{"formula": "monoclinic (P21/c) Hf0.5Zr0.5O2 with uncompensated vacancies on 1.56% of the O sites", "case": "clamped to the polar phase's (001) plane at +2% biaxial strain, in its own lowest orientation, one quasi-random Hf16Zr16O63 cell", "xc": "r²SCAN+rVV10", "average bond length of Zr [Å]": 2.135}